{"formula": "ZnGeO₃", "sg": "Pnma, No. 62", "xc": "HSE06+BSE", "reflectance at 589 nm [%]": 12.32, "refractive index at 589 nm": 2.082}
{"formula": "GaAl6Sb4As3", "sg": "R3m", "xc": "PBEsol", "remark": "doubtful: the gap is so narrow that the bands may be inverted", "electron effective mass m* [m_e]": 0.07}
{"formula": "CaPt₂ZnGa", "sg": "P4/nmm, No. 129", "xc": "PBEsol", "lowest Γ-point phonon frequency excluding acoustic modes (imaginary reported as negative) [cm-1]": 47.25}
{"formula": "SrVFeP₂", "sg": "I4̄m2, No. 119", "xc": "r²SCAN", "remark": "doubtful", "magnetic moment per atom [Bohr magnetons per atom]": 0.2}